First-principles data

r2SCAN run on amorphous InGaZnO4, O atom (bonded to 1 In, 1 Ga and 1 Zn; 3.67 Å from the defect) at an O vacancy holding one H (charge -1; as H on metal; the missing O was bonded to 1 In, 2 Ga and 1 Zn; nearest metals Zn at 1.8 Å, Ga at 2.2 Å, Ga at 2.4 Å, In at 2.5 Å and Ga at 2.9 Å) (remark: not checked against measurements; a learned potential made the glass; it may ionize in a larger cell; metals trap two of the electrons, and in HSE06 such forms are almost never as stable as charge +1; includes a lasting rearrangement of the glass; without the cell's charged background, about 0.2 eV higher per unit of positive charge; with the core hole its sign may differ) finished: initial-state O 1s binding-energy shift (relative to its element's mean in the defect-free film) = 0.03 eV, initial-state O 1s binding-energy shift (relative to the same atom without the defect) = 0.15 eV